Calculated properties

Crystal; Symmetry; System; Functional; Remark; Result
hexagonal NbPdSi; P-62m; -; GGA-PBEsol; without LO-TO splitting; highest phonon wavenumber at q = 0 (without LO–TO splitting) 377 1/cm
Sc2ZrAlC; P4/mmm; neutral Zr vacancy, 30-atom cell; r²SCAN; doubtful: the cell, or its vacuum, may be too small for this result; maximum displacement of a host atom from its unrelaxed position 0.223 Å
V2Mo; I4/mmm; (110) surface, 10.6 Å film; DFT-LDA; -; WF 5.15 eV
monoclinic silver tellurite(001) surface; P21/c; 7.2 Å slab; HSE12s; -; electron affinity 2.81 eV
monoclinic TaNb3As2P2; Cm; -; PET-OMat-S (machine-learned potential); -; "G_VRH 98.38 GPa; modulus of elasticity (Hill average) 248.8 GPa; νH 0.265; vL (polycrystal) 6.116 km/s; polycrystalline transverse sound velocity 3.460 km/s; θD from elastic constants 445.9 K"
Y2ScN3; Immm; -; r²SCAN; doubtful; CBM effective mass 0.22 m₀
tetragonal Ti2Rh4Ni2B; I4/mmm; -; GGA-PBEsol; -; D(E) averaged from about 0.4 eV below to about 0.4 eV above EF 0.548 states/eV per atom
tetragonal La4Cu2O; I4/mmm; neutral v(La) defect (next to 1 Cu and 1 O), vs. pure elements, 35 atoms/cell; r²SCAN; -; E_f 1.98 eV
rhombohedral dicalcium nitride; R-3m; C(N) defect, substituted fraction x = 1/16; HSE; -; substitution energy 3.47 eV
rhombohedral scandium(III) selenide; R-3m; Br(Se) defect (6-fold site), substituted fraction x = 1/21; rVV10; -; substitution energy 0.64 eV
monoclinic CoAsO4; C2/m; -; HSE06+D3; doubtful; hole conductivity effective mass (directional harmonic mean) 2.672 m₀
hexagonal ZrCu2Sn; P63/mmc; neutral v(Sn) defect, supercell size: 32 atoms; r²SCAN; -; D(E) averaged from about 0.4 eV below to about 0.4 eV above EF 0.270 states/eV per atom
CaLaAuGe; F-43m; -; HSE03; -; D(E) averaged from about 0.4 eV below to about 0.4 eV above EF 0.248 states/eV per atom
tetragonal Sc5CoNi4(110) surface; P4/mmm; 4.4 Å slab; HISS; -; total magnetic moment per atom 0.06 μB per atom
tetragonal Ti4VN4(001) surface; I4/m; 4.2 Å slab; GGA-PBEsol; -; γ_surf 1.78 J/m^2
rhombohedral V2Pd2C; R-3m; -; GGA-PBEsol; without LO-TO splitting; highest phonon wavenumber at q = 0 (without LO–TO splitting) 751 1/cm
monoclinic NaSnF2Br(010) surface; P21/m; 8.1 Å slab; DFT-LDA; doubtful: it includes the strain energy of another functional's geometry; γ_surf 0.30 J/m^2
rhombohedral scandium monoxide(11-20) surface; R-3m; 4.9 Å slab; GGA-PBEsol; -; γ_surf 1.28 J/m^2
monoclinic Zr2TiN2(010) surface; C2/m; 6.9 Å slab; HISS; -; D(E) averaged from about 0.2 eV below to about 0.2 eV above EF 0.326 states/eV per atom
tetragonal VW7Mo4Pd4; I4mm; -; PET-MAD-S 1.6 (machine-learned potential); -; "G_VRH 78.66 GPa; modulus of elasticity (Hill average) 211.2 GPa; highest zone-center phonon frequency of the computed cell 245.8 1/cm; mixing energy relative to V2MoPd and W2MoPd in the P4/nmm structure 3.684 meV atom⁻¹; νH 0.342; vL (polycrystal) 4.772 km/s"
ScAg8Zn2; -; (110) film, thickness: approx. 8 Å, indexing: ordered cell, substitution: Cu for outermost Ag; rev-vdW-DF2; -; D(E) averaged from about 0.2 eV below to about 0.2 eV above EF 0.449 states/eV per atom
orthorhombic MnCoZn2; Pmmm; -; GGA-PBEsol; -; "unit-cell edge length a 2.599 Å; lattice parameter b 3.637 Å; c-axis length 5.169 Å; calculated density 8.316 g/cm3; mean nearest-neighbour (NN) spacing 2.538 Å; average distance between Co and its 12 nearest neighbours 2.571 Å"
orthorhombic RbLiBr2(100) surface; Immm; 8.5 Å slab; HISS; -; calculated direct gap Eg,dir 5.571 eV
tetragonal Cr2Pd4AgAu; I4/mmm; -; PBEsol+DMFT; -; "largest paramagnetic-state d-shell local moment at long times 4.346 μB; maximum short-time (τ = 0) d-shell moment 4.432 μB"